| compound | space group | system | theory | remark | result |
|---|---|---|---|---|---|
| barium strontium chromium oxide (BaSrCrO4) | P21/m | (010) slab, slab thickness = 5.8 Å | HSE06 | - | surface formation energy 0.47 J/m² |
| intermetallic HfNi4Au | F-43m | point defect Li_Ni, 1-in-16 replacement | r²SCAN+rVV10 | - | density of states within about 0.4 eV of the Fermi energy 0.666 states/eV per atom |
| intermetallic ZrAuZn2 | Fm-3m | - | PBEsol | without LO-TO splitting | highest optical phonon frequency at Γ 215 cm-1 |
| Sb6Se4Te5 | C2/m | - | r²SCAN+rVV10+SOC | doubtful: it includes the strain energy of another functional's geometry | enthalpy of formation -0.17 eV/atom |